Crystal	Case	Method	Remark	Result
bare Cu(100)	reaction Hf(NMe2)4 → Hf(NMe2)3* + NMe2* (Hf(NMe2)4 = tetrakis(dimethylamido)hafnium) at a full inhibitor layer of aniline (bound by aniline → C6H6N* + ½ H2; 3.9 per nm²), less one molecule per cell,, 1.01 nm² cell, gas at 10 Pa	transition-state theory on r²SCAN+rVV10	not checked against measurements; with estimated vibrations	log10 A (s⁻¹), reaction from the adsorbed state, 250 °C 9.9; base-10 logarithm of the unimolecular rate constant from the adsorbed state in s⁻¹ at 250 °C -5.1
clean ruthenium (0001) surface	reaction Ru(tmm)(CO)3 → C7H5O3Ru* + H* (by C-H scission; Ru(tmm)(CO)3 = tricarbonyl(trimethylenemethane)ruthenium) at a full inhibitor layer of 1,3-diisopropylimidazol-2-ylidene (bound by IiPr → C9H15N2* + ½ H2; 1.9 per nm²), 1.57 nm² cell, gas at 10 Pa	transition-state theory on rev-vdW-DF2//r²SCAN+rVV10	not checked against measurements; the inhibitors move aside, over an unknown barrier; with estimated vibrations	activation energy of the reaction from the adsorbed state, from the local Arrhenius slope at 250 °C 0.90 eV; base-10 logarithm of the unimolecular rate constant from the adsorbed state in s⁻¹ at 250 °C 3.8; decadic logarithm of the reverse reaction rate constant, k in s⁻¹, at 250 °C 6.6; log10 of the probability of reaction per gas-surface collision at 250 °C -11.2
pristine TiN(100)	reaction [C4H9S]* + CCTBA → [C4H9S]Co2(CO)5(C6H10)* + CO (CCTBA = dicobalt hexacarbonyl tert-butylacetylene) at a full inhibitor layer of butanethiol (bound by BuSH → C4H9S* + ½ H2; 5.6 per nm²), less one molecule per cell,, 1.78 nm² cell, gas at 10 Pa	transition-state theory on rev-vdW-DF2//r²SCAN+rVV10	not checked against measurements; a structure isn't fully relaxed; from a constrained structure, not a true saddle; its electronic state is in doubt; the reference layer relaxed to a lower form; with estimated vibrations	activation energy of the reaction from the adsorbed state, from the local Arrhenius slope at 250 °C 4.72 eV; base-10 logarithm of the unimolecular rate constant from the adsorbed state in s⁻¹ at 250 °C -32.5
non-crystalline SiO2 with 4.1 surface OH groups per square nanometer	reaction O-[C10H23Si]* + MoCl5 → O-MoCl4* + [C10H23Si]Cl at a full inhibitor layer of (dimethylamino)dimethyl(octyl)silane (bound by SiMe2(nOct)(NMe2) + H* → SiC10H23* + C2H7N; 2.8 per nm²), less one molecule per cell,, 1.45 nm² cell	r²SCAN+rVV10	not checked against measurements; one patch of a glass that a learned potential made; the reference layer relaxed to a lower form; the slab has a lower form	apparent barrier (transition state vs. separated reactants) 2.19 eV; surface reaction barrier starting from the adsorbed state 2.85 eV; energy of the adsorbed products relative to the separated reactants 0.75 eV; overall reaction energy, separated reactants to separated products 0.63 eV
(2×1)-O/W(110) with 1/2 ML of O at 3-fold sites	reaction MoO2Cl2 → MoO2Cl* + Cl* at a full inhibitor layer of (dimethylamino)trimethylsilane (bound by SiMe3(NMe2) → SiC3H9* + C2H6N*; 1.2 per nm²), 1.70 nm² cell	r²SCAN+rVV10	an unconfirmed saddle	Bader atomic charge of the W atom taking part in the reaction, at the transition state 0.46 e; Bader atomic charge of the Mo atom taking part in the reaction, at the transition state 1.85 e; Bader atomic charge of the Cl atom taking part in the reaction, at the transition state -0.60 e
Mo(110), with half a layer of O in threefold hollows (2×1) versus methylated amorphous SiO2 (a model of SiOCH), with 2.8 Si-CH3 and 1.4 OH per nm²	initial uptake of tricarbonyl(2,3-dimethylbutadiene)ruthenium with no inhibitor, precursor at 10 Pa	transition-state theory on r²SCAN+rVV10 (no better than guessing on published processes)	this method missed its lab check on sticking probabilities; first steps on ideal surfaces, not a film's selectivity; one patch of a glass that a learned potential made; the limits are for a further step that takes 1 s or no time; the slab may have a lower form; this approach missed its lab check on selectivity; uptake on O-covered Mo may be too high; uptake on SiOCH may be too low	lower bound of log₁₀(rA/rB) with A = O-covered Mo and B = SiOCH at 350 °C 8.7
non-crystalline RuO2 skin on Ru(0001) carrying 3.8 OH groups per nm² (native oxide of ruthenium, modelled)	tetrakis(dimethylamido)hafnium adsorbed on a full inhibitor layer of butanethiol (bound by BuSH + OH* → C4H9S* + H2O; 3.8 per nm²), 1.57 nm² cell	r²SCAN+rVV10	not checked against measurements; includes a rearrangement of the surface; its electronic state is in doubt; one patch of a glass that a learned potential made	molecular E_ads, negative for exothermic adsorption -1.15 eV
(-111) facet of monoclinic HfO2 bearing 2.3 terminal and 6.9 bridging chlorine atoms per square nanometer	reaction Cl* + Hf(OtBu)4 → OtBu* + HfCl(OtBu)3 (Hf(OtBu)4 = tetrakis(tert-butoxo)hafnium), 1.31 nm² cell	r²SCAN+rVV10	this method missed its lab check on barriers; a higher saddle may lie on the way; crowded by its periodic images; includes the strain of a crowded layer	surface reaction barrier starting from the adsorbed state 2.26 eV; apparent barrier (transition state vs. separated reactants) 1.29 eV
2×1 reconstruction of Si(100) with one NH2 and one H coadsorbed on each dimer and NH2 at the same end of every dimer in a row	reaction Si-H* + Ru(tmm)(CO)3 → Si-Ru(CO)3(tmm·H)* (Ru(tmm)(CO)3 = tricarbonyl(trimethylenemethane)ruthenium) at a full inhibitor layer of butanethiol (bound by BuSH + NH2* → C4H9S* + NH3; 3.4 per nm²), less one molecule per cell,, 1.18 nm² cell, gas at 10 Pa	transition-state theory on optB88-vdW//r²SCAN+rVV10	not checked against measurements; its electronic state is in doubt; with estimated vibrations	activation energy of the reaction from the adsorbed state, from the local Arrhenius slope at 250 °C 1.62 eV; base-10 logarithm of the unimolecular rate constant from the adsorbed state in s⁻¹ at 250 °C -3.2; decadic logarithm of the reverse reaction rate constant, k in s⁻¹, at 250 °C 1.9; log10 of the site-normalized forward reaction rate in s⁻¹ at 250 °C, treating the reaction as irreversible -9.8
amorphous Al2O3 with 7.2 OH per nm²	reaction O-[C6H12BO2]* + MoO2Cl2 → O-MoOCl2(O[C6H12BO2])* at a full inhibitor layer of pinacolborane (bound by HBpin + H* → BC6H12O2* + H2; 2.7 per nm²), less one molecule per cell,, 1.11 nm² cell	r²SCAN+rVV10	one patch of a glass that a learned potential made; the slab has a lower form	d_short(B-O) of the reacting pairs at the TS 1.47 Å; longer of the two B-O distances involved in the reaction at the transition state 1.96 Å; transition-state Mo–O distance (reacting atoms) 2.25 Å
amorphous MoO3 with an OH density of 4.1 nm⁻², as a model of native Mo oxide	reaction O-H* + MoCl5 → O-MoCl4* + HCl at a full inhibitor layer of bis(dimethylamino)dimethylsilane (bound by SiMe2(NMe2)2 + H* → SiC4H12N* + C2H7N; 2.0 per nm²), 1.46 nm² cell	HSE06-D3(BJ)//r²SCAN+rVV10	not checked against measurements; from a constrained structure, not a true saddle; its electronic state is in doubt; one patch of a glass that a learned potential made	apparent barrier (transition state vs. separated reactants) -0.16 eV; ΔE‡ shift of the TS level by the inhibitor (inhibited − uninhibited, best site on each) -0.04 eV
hydroxylated wurtzite ZnO(0001), with 5.6 bridging OH per nm²	reaction Hf(NMe2)4 → Hf(NMe2)3* + NMe2* (Hf(NMe2)4 = tetrakis(dimethylamido)hafnium) at a full inhibitor layer of (dimethylamino)trimethylsilane (bound by SiMe3(NMe2) + H* → SiC3H9* + C2H7N; 2.8 per nm²), less one molecule per cell,, 1.44 nm² cell, gas at 10 Pa	transition-state theory on r²SCAN+rVV10	not checked against measurements; a lower path may exist; a surface atom is drawn up, over an unknown barrier; from a constrained structure, not a true saddle; other bonds change too; the polar slab has an unscreened field; the top may be a constrained point on the way into the layer; with estimated vibrations	log10 of the site-normalised net rate (s⁻¹) at 150 °C, parallel reactions not considered -6.9; log10 of the site-normalised net rate (s⁻¹) at 250 °C, parallel reactions not considered -5.2; log10 of the site-normalised net rate (s⁻¹) at 350 °C, parallel reactions not considered -5.6